Calculated properties

| crystal | space group | system | method | remark | result |
|---|---|---|---|---|---|
| Ti$_3$Ta$_2$NbRu$_6$ | I4/mmm | neutral missing tantalum atom, 24 atoms/cell | r²SCAN | - | density of states within about 0.4 eV of the Fermi energy 0.416 states/eV per atom |
| Sc$_3$Co$_2$Zn$_3$ | P$\bar{6}$2m | - | WC | - | density of states within about 0.4 eV of the Fermi energy 0.805 states/eV per atom |
| Sc$_3$Pd$_2$Zn$_7$ | C2/m | platinum replacing palladium, 1 of 6 replaced | r2SCAN+rVV10 | - | density of states within about 0.4 eV of the Fermi energy 0.683 states/eV per atom |
| MgZnGa6 | P4/mmm | Al substituting for Ga (next to 8 Ga, 2 Mg and 2 Zn), 1 in 24 | GGA-PBEsol | - | density of states within about 0.4 eV of the Fermi energy 0.365 states/eV per atom |
| ZrAu3 | Pmmn | - | optB88-vdW | - | density of states within about 0.4 eV of the Fermi energy 0.462 states/eV per atom |
| Mg$_6$Rh$_2$Pd | P$\bar{3}$m1 | tin replacing magnesium (next to 3 Mg, 1 Pd and 3 Rh), 1 of 24 replaced | MN15-L | - | density of states within about 0.4 eV of the Fermi energy 0.350 states/eV per atom |
| ordered Pt$_3$Ge$_{1.5}$Si$_{0.5}$ | C2/m | - | optB88-vdW | - | density of states within about 0.4 eV of the Fermi energy 0.365 states/eV per atom |
| TaSi$_2$ | P3$_1$12 | vanadium replacing silicon, 1 of 18 replaced | HISS | - | density of states within about 0.4 eV of the Fermi energy 0.249 states/eV per atom |
| In3Au3PdSn2 | P3m1 | neutral In vacancy (6-fold site), 36-atom cell | r2SCAN-L | - | density of states within about 0.4 eV of the Fermi energy 0.382 states/eV per atom |
| TaWMoSi$_6$ | I4mm | - | GGA-PBEsol | - | density of states within about 0.4 eV of the Fermi energy 0.208 states/eV per atom |
| VMo | Pm$\bar{3}$m | - | rMS-RPBEl | - | density of states within about 0.4 eV of the Fermi energy 0.867 states/eV per atom |
| Be17Hf2 | R-3m | Zr substituting for Hf, 1 in 4 | r²SCAN | - | density of states within about 0.4 eV of the Fermi energy 0.150 states/eV per atom |
| TaSi3C4 | Amm2 | neutral Ta vacancy, 32-atom cell | SOGGA | - | density of states within about 0.4 eV of the Fermi energy 0.099 states/eV per atom |
| PbSiGe$_6$ | I$\bar{4}$ | - | DFT-LDA | - | density of states within about 0.4 eV of the Fermi energy 0.073 states/eV per atom |
| TiMo$_5$IrAg | Pmm2 | magnesium replacing silver, 1 of 4 replaced | DFT-LDA | - | density of states within about 0.4 eV of the Fermi energy 0.991 states/eV per atom |
| PtSTe | Pm | selenium replacing sulfur (site 3 of 4), 1 of 16 replaced | HSE06+D3(BJ) | doubtful: it relaxed to a cell whose proportions differ from the given one's by over 8% | density of states within about 0.4 eV of the Fermi energy 0.246 states/eV per atom |
| TaMoS4 | P-6m2 | neutral Ta-on-Mo antisite, 24-atom cell | r2SCAN+D3(BJ) | - | density of states within about 0.4 eV of the Fermi energy 0.447 states/eV per atom |
| Ag$_3$Zn$_2$Al$_6$ | R$\bar{3}$m | - | r²SCAN | - | density of states within about 0.4 eV of the Fermi energy 0.313 states/eV per atom |
| Nb4GaTe6Se2 | Imm2 | neutral Te-on-Nb antisite (next to 3 Nb, 1 Se and 5 Te), 26-atom cell | HLE17 | - | density of states within about 0.4 eV of the Fermi energy 0.450 states/eV per atom |
| TiMoCo$_6$ | P4/mmm | neutral missing titanium atom, 32 atoms/cell | r²SCAN | - | density of states within about 0.4 eV of the Fermi energy 0.766 states/eV per atom; spin polarisation of the electronic states near the Fermi level -60.48 %; net spin magnetization integrated over the cell 18.5 μ_B; maximum spin magnetic moment on a single atom 1.537 μ_B |
| HfZr$_2$CN$_2$ | I4/mmm | oxygen replacing carbon, 1 of 5 replaced | LAK | - | density of states within about 0.4 eV of the Fermi energy 0.291 states/eV per atom |
| Sc$_2$NiPtPd$_2$ZnCd | I2$_1$2$_1$2$_1$ | - | SG4 | - | density of states within about 0.4 eV of the Fermi energy 0.498 states/eV per atom |
| AlAgRuMo₅ | Pmm2 | substitutional silicon on the aluminum site, 1 in every 4 substituted | GGA-PBEsol | - | density of states within about 0.4 eV of the Fermi energy 0.621 states/eV per atom |
| SrRhSn | P4/nmm | neutral B interstitial, 24-atom cell | HSE | - | density of states within about 0.4 eV of the Fermi energy 0.602 states/eV per atom |
| Zr3TaTe8 | R-3m | neutral Te vacancy (next to 3 Zr), 24-atom cell | r2SCAN+D3(BJ) | - | density of states within about 0.4 eV of the Fermi energy 0.528 states/eV per atom |
| PdSe | P4$_2$/m | carbon replacing selenium, 1 of 16 replaced | r²SCAN | - | density of states within about 0.4 eV of the Fermi energy 0.327 states/eV per atom |
| ScPtGe | Pnma | neutral native platinum interstitial, 24 atoms/cell | HISS | - | density of states within about 0.4 eV of the Fermi energy 0.224 states/eV per atom |
| CsNi2F6 | I41/amd | neutral F vacancy, 36-atom cell | HSE | doubtful: the run may have ended in a false, metastable or unconverged electronic or spin state | density of states within about 0.4 eV of the Fermi energy 0.099 states/eV per atom; maximum spin magnetic moment on a single atom 1.611 μ_B |
| MoVS$_4$ | - | iodine replacing sulfur (next to 2 Mo and 1 V) in a sheet, 1 of 24 replaced | HSE | - | density of states within about 0.4 eV of the Fermi energy 0.244 states/eV per atom |
| Ti3AuC | Cmcm | neutral Ti-on-Au antisite, 30-atom cell | HSEsol | - | density of states within about 0.4 eV of the Fermi energy 0.543 states/eV per atom |
| IrB | Cmcm | cobalt replacing iridium, 1 of 16 replaced | r2SCAN+rVV10 | - | density of states within about 0.4 eV of the Fermi energy 0.133 states/eV per atom |
| Ca2Pt3CuAl4 | P-4m2 | neutral Ca vacancy, 30-atom cell | HSE | - | density of states within about 0.4 eV of the Fermi energy 0.375 states/eV per atom |